{"compound": "As1 Ga3 Te3", "space_group": "Cm", "system": "(310) slab", "method": "r2SCAN+rVV10", "surface energy [J/m²]": 0.57}
{"compound": "As2 Ge1 Te4", "space_group": "R-3m", "system": "(0001) slab", "method": "r2SCAN+D4", "ionization potential [eV]": 4.85}
{"compound": "Na1 P3 Sn2", "space_group": "Cmc21", "method": "DFT-r2SCAN", "net moment [μB per atom]": 0.00}
{"compound": "Ag7 O28 P8 Zn1", "space_group": "C2", "method": "DFT-r2SCAN", "volume [Å³ per atom]": 12.3}
{"compound": "Bi7 Ga1 O32 Sb8", "space_group": "C2", "method": "DFT-r2SCAN", "energy of formation [eV per atom]": -1.50}
{"compound": "N1 Nd3 Tl1", "space_group": "Pm-3m", "method": "DFT-r2SCAN", "energy of formation [eV per atom]": -0.98}
{"compound": "Mo2 Na1 O8 Tm1", "space_group": "P4/nnc", "method": "DFT-r2SCAN", "volume [Å³ per atom]": 12.5}
{"compound": "HP-Bi2O3", "space_group": "P31c", "system": "(10-10) surface", "method": "band alignment in G0W0 (on r2SCAN's bands)", "ionisation energy by G0W0 [eV]": 6.36, "electron affinity by G0W0 [eV]": 3.61, "margin for making hydrogen at pH 7 by G0W0 [eV]": 0.41, "margin for making oxygen at pH 7 by G0W0 [eV]": 1.10, "limiting margin for splitting neutral water by G0W0 at the most stable face [eV]": 0.41}
{"compound": "CdO", "space_group": "Fm-3m", "system": "interstitial Li", "method": "the study of a defect (r2SCAN, against HSE06's band edges)", "defect's formation energy in mid-gap, under the growth that favours it [eV]": 0.18, "interstitial's formation energy in mid-gap, from its element [eV]": -1.54}
{"compound": "Nb3 Ta4", "space_group": "R-3m", "system": "(11-20) slab", "method": "DFT-r2SCAN", "surface energy [J/m²]": 2.41}
{"compound": "Li1 O2 Pr1", "space_group": "P21/c", "method": "r2SCAN (on a learned potential's structures, which DFT didn't relax again where its forces were small, with any size correction from that potential's own relaxations)", "migration barrier for O by vacancies along the easiest path [eV]": 0.69}
{"compound": "Fe1 Mo4 Ta5", "space_group": "P4/mmm", "system": "dilute Zr dopant", "method": "DFT-r2SCAN", "heat of solution of Zr [eV]": 0.23, "heat of solution of Zr at saturation [eV]": 0.63, "change of volume by one atom of Zr [Å³]": 3.2}
{"compound": "Ca8 Fe8 La8 O48 Rh1 Sn7", "space_group": "P1", "method": "r2SCAN+U", "energy of formation [eV per atom]": -2.65}
{"compound": "CuCrO4", "space_group": "Cmcm", "method": "r2SCAN+U", "largest atomic moment [μB]": 0.72, "magnetisation [T]": 0.00, "lead of parallel spins over the best other order [meV per magnetic atom]": -3}
{"compound": "Bi2 O1 S2", "space_group": "P4/nmm", "method": "DFT-r2SCAN", "electronic permittivity by r2SCAN": 13.40}
{"compound": "1T-TaTe2", "space_group": "P-3m1", "method": "r2SCAN+rVV10", "net moment [μB per atom]": 0.00}